Simulation summary

Crystal  Symmetry  Theory  Remark  Formation energy referenced to the Imm2 phases of MgZn4O5 and MgZn4S5 [meV atom⁻¹]
MgZn4S2O3  Cm  LDA  doubtful: it includes the strain energy of another functional's geometry  45.58